First-principles data

We ran HSE06 + spin-orbit coupling on holes in AgBiMo<sub>2</sub>O<sub>8</sub> (I-4) (remark: The holes are so heavy that they may hop rather than move in bands, which the calculation assumes) and found that its Seebeck coefficient S at T = 600 K and doping concentration 1e+18 cm⁻³ is 824 uV/K, its Seebeck coefficient S at T = 600 K and doping concentration 1e+19 cm⁻³ is 626 uV/K, its Seebeck coefficient S at T = 600 K and doping concentration 1e+20 cm⁻³ is 428 uV/K and its Seebeck coefficient S at T = 600 K and doping concentration 1e+21 cm⁻³ is 230 uV/K.

When holes in calcium monoaluminate (CaAl<sub>2</sub>O<sub>4</sub>) (P6<sub>3</sub>) is calculated with r²SCAN + spin-orbit coupling, the Seebeck coefficient S at T = 600 K and doping concentration 1e+18 cm⁻³ is 735 uV/K, the Seebeck coefficient S at T = 600 K and doping concentration 1e+19 cm⁻³ is 537 uV/K, the Seebeck coefficient S at T = 600 K and doping concentration 1e+20 cm⁻³ is 339 uV/K and the Seebeck coefficient S at T = 600 K and doping concentration 1e+21 cm⁻³ is 149 uV/K.

We ran r²SCAN + spin-orbit coupling on negative charge carriers (e⁻) in ordered In<sub>0.5</sub>Ga<sub>0.5</sub>S (I4/mcm) (remark: The undoped crystal's own electrons and holes change the coefficient by 10 μV/K or more up to 10¹⁹ per cm³ at 300 K, up to 10²⁰ at 600 K and up to 10²⁰ at 900 K, and the second set's often at heavier doping and lower temperature too. Those values hang on the overlap, and on giving electrons and holes the same relaxation time. r2SCAN can close a real gap. HSE06 gives these bands no gap) and found that its Seebeck coefficient S at T = 600 K and doping concentration 1e+18 cm⁻³ is 0 uV/K, its Seebeck coefficient S at T = 600 K and doping concentration 1e+19 cm⁻³ is -8 uV/K and its Seebeck coefficient S at T = 600 K and doping concentration 1e+20 cm⁻³ is -52 uV/K.

When holes in CsTaB<sub>2</sub>O<sub>6</sub> (Pmn2<sub>1</sub>) is calculated with r²SCAN + spin-orbit coupling, the Seebeck coefficient S at T = 600 K and doping concentration 1e+18 cm⁻³ is 796 uV/K, the Seebeck coefficient S at T = 600 K and doping concentration 1e+19 cm⁻³ is 598 uV/K, the Seebeck coefficient S at T = 600 K and doping concentration 1e+20 cm⁻³ is 399 uV/K and the Seebeck coefficient S at T = 600 K and doping concentration 1e+21 cm⁻³ is 200 uV/K.

When negative charge carriers (e⁻) in Ag<sub>2</sub>HgSiS<sub>4</sub> (Pmn2<sub>1</sub>) is calculated with r²SCAN + spin-orbit coupling, the Seebeck coefficient S at T = 600 K and doping concentration 1e+18 cm⁻³ is -388 uV/K, the Seebeck coefficient S at T = 600 K and doping concentration 1e+19 cm⁻³ is -201 uV/K and the Seebeck coefficient S at T = 600 K and doping concentration 1e+20 cm⁻³ is -70 uV/K.

We ran r²SCAN + spin-orbit coupling on holes in columbite magnesium metaniobate and found that its Seebeck coefficient S at T = 600 K and doping concentration 1e+18 cm⁻³ is 817 uV/K, its Seebeck coefficient S at T = 600 K and doping concentration 1e+19 cm⁻³ is 619 uV/K, its Seebeck coefficient S at T = 600 K and doping concentration 1e+20 cm⁻³ is 421 uV/K and its Seebeck coefficient S at T = 600 K and doping concentration 1e+21 cm⁻³ is 226 uV/K.

When negative charge carriers (e⁻) in AgCoS<sub>2</sub> (R-3m) is calculated with HSE06 + spin-orbit coupling, the Seebeck coefficient S at T = 600 K and doping concentration 1e+18 cm⁻³ is -658 uV/K, the Seebeck coefficient S at T = 600 K and doping concentration 1e+19 cm⁻³ is -460 uV/K, the Seebeck coefficient S at T = 600 K and doping concentration 1e+20 cm⁻³ is -268 uV/K and the Seebeck coefficient S at T = 600 K and doping concentration 1e+21 cm⁻³ is -119 uV/K.

We ran r²SCAN + spin-orbit coupling on electrons in Ba4AsPO (Cmcm) (remark: The undoped crystal's own electrons and holes change the coefficient by 10 μV/K or more up to 10¹⁸ per cm³ at 900 K, and the second set's often at heavier doping and lower temperature too. Those values hang on the gap, and on giving electrons and holes the same relaxation time. r2SCAN usually makes a gap too narrow. HSE06 gives these bands a gap of 1.19 eV) and found that its Seebeck coefficient S at T = 600 K and doping concentration 1e+18 cm⁻³ is -447 uV/K, its Seebeck coefficient S at T = 600 K and doping concentration 1e+19 cm⁻³ is -254 uV/K and its Seebeck coefficient S at T = 600 K and doping concentration 1e+20 cm⁻³ is -97 uV/K.

We ran r²SCAN + spin-orbit coupling on negative charge carriers (e⁻) in ordered Sr<sub>0.5</sub>Ca<sub>0.5</sub>ZrO<sub>3</sub> (Cmmm) and found that its Seebeck coefficient S at T = 600 K and doping concentration 1e+18 cm⁻³ is -596 uV/K, its Seebeck coefficient S at T = 600 K and doping concentration 1e+19 cm⁻³ is -399 uV/K, its Seebeck coefficient S at T = 600 K and doping concentration 1e+20 cm⁻³ is -212 uV/K and its Seebeck coefficient S at T = 600 K and doping concentration 1e+21 cm⁻³ is -71 uV/K.

When holes in YHfF<sub>7</sub> (P2<sub>1</sub>) is calculated with r²SCAN + spin-orbit coupling (remark: The holes are so heavy that they may hop rather than move in bands, which the calculation assumes), the Seebeck coefficient S at T = 600 K and doping concentration 1e+18 cm⁻³ is 803 uV/K, the Seebeck coefficient S at T = 600 K and doping concentration 1e+19 cm⁻³ is 604 uV/K, the Seebeck coefficient S at T = 600 K and doping concentration 1e+20 cm⁻³ is 406 uV/K and the Seebeck coefficient S at T = 600 K and doping concentration 1e+21 cm⁻³ is 205 uV/K.

We ran HSE06 + spin-orbit coupling on holes in BaSr3Bi2O (I4mm) and found that its Seebeck coefficient S at T = 600 K and doping concentration 1e+18 cm⁻³ is 457 uV/K, its Seebeck coefficient S at T = 600 K and doping concentration 1e+19 cm⁻³ is 262 uV/K and its Seebeck coefficient S at T = 600 K and doping concentration 1e+20 cm⁻³ is 92 uV/K.

We ran HSE06 + spin-orbit coupling on holes in TlC<sub>6</sub>OF<sub>5</sub> (P-1) (remark: The holes are so heavy that they may hop rather than move in bands, which the calculation assumes) and found that its Seebeck coefficient S at T = 600 K and doping concentration 1e+18 cm⁻³ is 727 uV/K, its Seebeck coefficient S at T = 600 K and doping concentration 1e+19 cm⁻³ is 529 uV/K, its Seebeck coefficient S at T = 600 K and doping concentration 1e+20 cm⁻³ is 331 uV/K and its Seebeck coefficient S at T = 600 K and doping concentration 1e+21 cm⁻³ is 134 uV/K.

When holes in germanium(IV) selenide (GeSe<sub>2</sub>) (Fdd2) is calculated with HSE06 + spin-orbit coupling, the Seebeck coefficient S at T = 600 K and doping concentration 1e+18 cm⁻³ is 763 uV/K, the Seebeck coefficient S at T = 600 K and doping concentration 1e+19 cm⁻³ is 565 uV/K, the Seebeck coefficient S at T = 600 K and doping concentration 1e+20 cm⁻³ is 367 uV/K and the Seebeck coefficient S at T = 600 K and doping concentration 1e+21 cm⁻³ is 175 uV/K.

When holes in SiNF (Pmn2<sub>1</sub>) is calculated with HSE06 + spin-orbit coupling, the Seebeck coefficient S at T = 600 K and doping concentration 1e+18 cm⁻³ is 693 uV/K, the Seebeck coefficient S at T = 600 K and doping concentration 1e+19 cm⁻³ is 495 uV/K, the Seebeck coefficient S at T = 600 K and doping concentration 1e+20 cm⁻³ is 300 uV/K and the Seebeck coefficient S at T = 600 K and doping concentration 1e+21 cm⁻³ is 131 uV/K.

When holes in gamma-tantalum oxide nitride is calculated with HSE06 + spin-orbit coupling, the Seebeck coefficient S at T = 600 K and doping concentration 1e+18 cm⁻³ is 773 uV/K, the Seebeck coefficient S at T = 600 K and doping concentration 1e+19 cm⁻³ is 575 uV/K, the Seebeck coefficient S at T = 600 K and doping concentration 1e+20 cm⁻³ is 376 uV/K and the Seebeck coefficient S at T = 600 K and doping concentration 1e+21 cm⁻³ is 178 uV/K.

When holes in Sc<sub>2</sub>WO<sub>6</sub> (P321) is calculated with HSE06 + spin-orbit coupling (remark: The holes are so heavy that they may hop rather than move in bands, which the calculation assumes), the Seebeck coefficient S at T = 600 K and doping concentration 1e+18 cm⁻³ is 818 uV/K, the Seebeck coefficient S at T = 600 K and doping concentration 1e+19 cm⁻³ is 620 uV/K, the Seebeck coefficient S at T = 600 K and doping concentration 1e+20 cm⁻³ is 422 uV/K and the Seebeck coefficient S at T = 600 K and doping concentration 1e+21 cm⁻³ is 224 uV/K.

We ran HSE06 + spin-orbit coupling on holes in dipotassium sodium aluminum hexafluoride (K<sub>2</sub>NaAlF<sub>6</sub>) (Fm-3m) (remark: The holes are so heavy that they may hop rather than move in bands, which the calculation assumes) and found that its Seebeck coefficient S at T = 600 K and doping concentration 1e+18 cm⁻³ is 875 uV/K, its Seebeck coefficient S at T = 600 K and doping concentration 1e+19 cm⁻³ is 676 uV/K, its Seebeck coefficient S at T = 600 K and doping concentration 1e+20 cm⁻³ is 478 uV/K and its Seebeck coefficient S at T = 600 K and doping concentration 1e+21 cm⁻³ is 279 uV/K.

When holes in samarium oxide bromide (SmOBr) (P4/nmm) is calculated with HSE, the Seebeck coefficient S at T = 600 K and doping concentration 1e+18 cm⁻³ is 758 uV/K, the Seebeck coefficient S at T = 600 K and doping concentration 1e+19 cm⁻³ is 560 uV/K, the Seebeck coefficient S at T = 600 K and doping concentration 1e+20 cm⁻³ is 363 uV/K and the Seebeck coefficient S at T = 600 K and doping concentration 1e+21 cm⁻³ is 173 uV/K.

When negative charge carriers (e⁻) in zirconium pentatelluride (ZrTe<sub>5</sub>) (Cmcm) is calculated with r²SCAN + spin-orbit coupling (remark: The undoped crystal's own electrons and holes change the coefficient by 10 μV/K or more up to 10¹⁹ per cm³ at 300 K, up to 10²⁰ at 600 K and up to 10²⁰ at 900 K, and the second set's often at heavier doping and lower temperature too. Those values hang on the gap, and on giving electrons and holes the same relaxation time. r2SCAN usually makes a gap too narrow. HSE06 gives these bands a gap of 0.07 eV), the Seebeck coefficient S at T = 600 K and doping concentration 1e+18 cm⁻³ is -57 uV/K, the Seebeck coefficient S at T = 600 K and doping concentration 1e+19 cm⁻³ is -95 uV/K, the Seebeck coefficient S at T = 600 K and doping concentration 1e+20 cm⁻³ is -213 uV/K and the Seebeck coefficient S at T = 600 K and doping concentration 1e+21 cm⁻³ is -95 uV/K.

We ran HSE06 + spin-orbit coupling on holes in β-sodium bisulphate (remark: The holes are so heavy that they may hop rather than move in bands, which the calculation assumes) and found that its Seebeck coefficient S at T = 600 K and doping concentration 1e+18 cm⁻³ is 834 uV/K, its Seebeck coefficient S at T = 600 K and doping concentration 1e+19 cm⁻³ is 635 uV/K, its Seebeck coefficient S at T = 600 K and doping concentration 1e+20 cm⁻³ is 436 uV/K and its Seebeck coefficient S at T = 600 K and doping concentration 1e+21 cm⁻³ is 235 uV/K.

We ran r²SCAN + spin-orbit coupling on holes in ErBi<sub>2</sub>O<sub>4</sub>Cl (P4/mmm) and found that its Seebeck coefficient S at T = 600 K and doping concentration 1e+18 cm⁻³ is 693 uV/K, its Seebeck coefficient S at T = 600 K and doping concentration 1e+19 cm⁻³ is 496 uV/K, its Seebeck coefficient S at T = 600 K and doping concentration 1e+20 cm⁻³ is 303 uV/K and its Seebeck coefficient S at T = 600 K and doping concentration 1e+21 cm⁻³ is 144 uV/K.

We ran r²SCAN + spin-orbit coupling on negative charge carriers (e⁻) in B20 cobalt monosilicide (remark: The undoped crystal's own electrons and holes change the coefficient by 10 μV/K or more up to 10²⁰ per cm³ at 300 K, up to 10²¹ at 600 K and up to 10²¹ at 900 K, and the second set's often at heavier doping and lower temperature too. Those values, of which some even have their sign reversed, hang on the overlap, and on giving electrons and holes the same relaxation time. HSE06 gives these bands no gap) and found that its Seebeck coefficient S at T = 600 K and doping concentration 1e+18 cm⁻³ is -7 uV/K, its Seebeck coefficient S at T = 600 K and doping concentration 1e+19 cm⁻³ is -8 uV/K, its Seebeck coefficient S at T = 600 K and doping concentration 1e+20 cm⁻³ is -16 uV/K and its Seebeck coefficient S at T = 600 K and doping concentration 1e+21 cm⁻³ is -67 uV/K.

We ran r²SCAN + spin-orbit coupling on holes in ilmenite-type lithium metaarsenate and found that its Seebeck coefficient S at T = 600 K and doping concentration 1e+18 cm⁻³ is 876 uV/K, its Seebeck coefficient S at T = 600 K and doping concentration 1e+19 cm⁻³ is 678 uV/K, its Seebeck coefficient S at T = 600 K and doping concentration 1e+20 cm⁻³ is 480 uV/K and its Seebeck coefficient S at T = 600 K and doping concentration 1e+21 cm⁻³ is 282 uV/K.

When holes in CuTaS<sub>3</sub> (Pnma) is calculated with r²SCAN + spin-orbit coupling (remark: The undoped crystal's own electrons and holes change the coefficient by 10 μV/K or more up to 10¹⁹ per cm³ at 600 K and up to 10²⁰ at 900 K, and the second set's often at heavier doping and lower temperature too. Those values, of which some even have their sign reversed, hang on the gap, and on giving electrons and holes the same relaxation time. r2SCAN usually makes a gap too narrow. HSE06 gives these bands a gap of 1.15 eV), the Seebeck coefficient S at T = 600 K and doping concentration 1e+18 cm⁻³ is 250 uV/K, the Seebeck coefficient S at T = 600 K and doping concentration 1e+19 cm⁻³ is 506 uV/K, the Seebeck coefficient S at T = 600 K and doping concentration 1e+20 cm⁻³ is 325 uV/K and the Seebeck coefficient S at T = 600 K and doping concentration 1e+21 cm⁻³ is 140 uV/K.

When holes in BaAgSeF (P4/nmm) is calculated with HSE06 + spin-orbit coupling, the Seebeck coefficient S at T = 600 K and doping concentration 1e+18 cm⁻³ is 609 uV/K, the Seebeck coefficient S at T = 600 K and doping concentration 1e+19 cm⁻³ is 412 uV/K, the Seebeck coefficient S at T = 600 K and doping concentration 1e+20 cm⁻³ is 222 uV/K and the Seebeck coefficient S at T = 600 K and doping concentration 1e+21 cm⁻³ is 87 uV/K.

When holes in BaPt (P6<sub>3</sub>/mmc) is calculated with r²SCAN + spin-orbit coupling (remark: The undoped crystal's own electrons and holes change the coefficient by 10 μV/K or more up to 10²¹ per cm³ at 300 K, up to 10²¹ at 600 K and up to 10²¹ at 900 K, and the second set's often at heavier doping and lower temperature too. Those values, of which some even have their sign reversed, hang on the overlap, and on giving electrons and holes the same relaxation time. HSE06 gives these bands no gap), the Seebeck coefficient S at T = 600 K and doping concentration 1e+18 cm⁻³ is -15 uV/K, the Seebeck coefficient S at T = 600 K and doping concentration 1e+19 cm⁻³ is -15 uV/K, the Seebeck coefficient S at T = 600 K and doping concentration 1e+20 cm⁻³ is -11 uV/K and the Seebeck coefficient S at T = 600 K and doping concentration 1e+21 cm⁻³ is 27 uV/K.

We ran r²SCAN + spin-orbit coupling on holes in SrTa<sub>2</sub>O<sub>3</sub>(PO<sub>4</sub>)<sub>2</sub> (R-3m) and found that its Seebeck coefficient S at T = 600 K and doping concentration 1e+18 cm⁻³ is 791 uV/K, its Seebeck coefficient S at T = 600 K and doping concentration 1e+19 cm⁻³ is 593 uV/K, its Seebeck coefficient S at T = 600 K and doping concentration 1e+20 cm⁻³ is 394 uV/K and its Seebeck coefficient S at T = 600 K and doping concentration 1e+21 cm⁻³ is 193 uV/K.

When negative charge carriers (e⁻) in BaAg<sub>2</sub>S<sub>2</sub> (P-3m1) is calculated with r²SCAN + spin-orbit coupling, the Seebeck coefficient S at T = 600 K and doping concentration 1e+18 cm⁻³ is -390 uV/K, the Seebeck coefficient S at T = 600 K and doping concentration 1e+19 cm⁻³ is -202 uV/K and the Seebeck coefficient S at T = 600 K and doping concentration 1e+20 cm⁻³ is -68 uV/K.

We ran r²SCAN + spin-orbit coupling on holes in Y<sub>3</sub>BiO<sub>6</sub> (Cmc2<sub>1</sub>) and found that its Seebeck coefficient S at T = 600 K and doping concentration 1e+18 cm⁻³ is 670 uV/K, its Seebeck coefficient S at T = 600 K and doping concentration 1e+19 cm⁻³ is 472 uV/K, its Seebeck coefficient S at T = 600 K and doping concentration 1e+20 cm⁻³ is 278 uV/K and its Seebeck coefficient S at T = 600 K and doping concentration 1e+21 cm⁻³ is 113 uV/K.

We ran r²SCAN + spin-orbit coupling on negative charge carriers (e⁻) in Ca<sub>3</sub>C<sub>3</sub>Se (P-6m2) and found that its Seebeck coefficient S at T = 600 K and doping concentration 1e+18 cm⁻³ is -747 uV/K, its Seebeck coefficient S at T = 600 K and doping concentration 1e+19 cm⁻³ is -549 uV/K, its Seebeck coefficient S at T = 600 K and doping concentration 1e+20 cm⁻³ is -351 uV/K and its Seebeck coefficient S at T = 600 K and doping concentration 1e+21 cm⁻³ is -156 uV/K.

We ran HSE06 + spin-orbit coupling on negative charge carriers (e⁻) in Cs<sub>2</sub>RbYF<sub>6</sub> (Fm-3m) and found that its Seebeck coefficient S at T = 600 K and doping concentration 1e+18 cm⁻³ is -489 uV/K, its Seebeck coefficient S at T = 600 K and doping concentration 1e+19 cm⁻³ is -293 uV/K and its Seebeck coefficient S at T = 600 K and doping concentration 1e+20 cm⁻³ is -120 uV/K.

When holes in ordered In<sub>0.2</sub>Ga<sub>0.8</sub>Sb (R3m) is calculated with HSE06 + spin-orbit coupling, the Seebeck coefficient S at T = 600 K and doping concentration 1e+18 cm⁻³ is 177 uV/K, the Seebeck coefficient S at T = 600 K and doping concentration 1e+19 cm⁻³ is 242 uV/K and the Seebeck coefficient S at T = 600 K and doping concentration 1e+20 cm⁻³ is 98 uV/K.